We ran r2SCAN on Ir in Fm-3m (under (001)[100] shear, all other stress components relaxed) (remark: past the first instability in r2SCAN) and found that its stiffness of the softest long-wavelength acoustic mode at a shear strain of 12.2% is 37.5 GPa.

We ran r2SCAN on Ru in P6_3/mmc (relaxed shear on the (0001) plane in the [1-100] direction at a fixed hydrostatic pressure of −2 GPa, stress and strain measured from equilibrium at that pressure) and found that its stiffness of the softest long-wavelength acoustic mode at a shear strain of 12.2% is 25.8 GPa.